{"compound": "PbZnSeTe", "space_group": "#156", "system": "isolated sheet, thickness of 2 layers", "method": "SOGGA", "electron effective mass [mₑ]": 0.09}
{"compound": "Sc3GaAl2P6", "space_group": "#21", "method": "TASK", "electron effective mass [mₑ]": 0.64}
{"compound": "Pb2CdO2I2", "space_group": "#12", "method": "DFT-HSE06", "electron effective mass [mₑ]": 0.43}
{"compound": "Zn2HfO4", "space_group": "#55", "method": "r²SCAN+rVV10", "electron effective mass [mₑ]": 0.33}
{"compound": "SeS7", "space_group": "#1", "method": "HSE03", "electron effective mass [mₑ]": 0.70}
{"compound": "InGaAl4P2Sb4", "space_group": "#8", "method": "DFT-PBEsol", "remark": "doubtful", "electron effective mass [mₑ]": 0.19}
{"compound": "Tl4ZnHgSn2S8", "space_group": "#3", "method": "GLLB-SC", "electron effective mass [mₑ]": 0.92}
{"compound": "ScInGaCrO6", "space_group": "#146", "method": "AK13", "remark": "doubtful", "electron effective mass [mₑ]": 2.51}
{"compound": "SrCa8Bi6", "space_group": "#148", "method": "vdW-DF3-opt1", "electron effective mass [mₑ]": 0.10}
{"compound": "Hf3PtS8", "space_group": "P2/m", "system": "sheet, 1 layer", "method": "r²SCAN+D3(BJ)", "electron effective mass [mₑ]": 0.58}
{"compound": "CsRbSb2S4", "space_group": "C2", "method": "vdW-DF-C09", "electron effective mass [mₑ]": 0.65}
{"compound": "Cu2SiSeTe2", "space_group": "Cmc21", "method": "DFT (LDA)", "remark": "doubtful", "electron effective mass [mₑ]": 0.08}